Calculated properties

Task: estimate the PBE result for RbNi4Sn6 (Fddd).
Answer: enthalpy of formation -0.11 eV per atom

Task: estimate the WC result for KFe₂As₂ (I4/mmm, no. 139) (remark: doubtful: it includes the strain energy of another functional's geometry).
Answer: enthalpy of formation -0.28 eV per atom

Task: estimate the PBEsol result for ordered Cd₀.₂₅Mg₀.₇₅O (P3m1, no. 156).
Answer: enthalpy of formation -2.26 eV per atom

Q: What does LDA give for TaW₂Mo₂C₅ (P3m1, no. 156) (P3m1 chemical order, 7% hetero-pairs) (remark: doubtful: it includes the strain energy of another functional's geometry)?
A: The enthalpy of formation is -0.29 eV per atom.